1. La$_{3}$CSn in #221: HSE06 calculated band gap 0.00 eV
2. CoNi$_{2}$Ga$_{3}$ in #123, P = 8 GPa: LDA density of states within about 0.2 eV of the Fermi level 0.528 states/eV per atom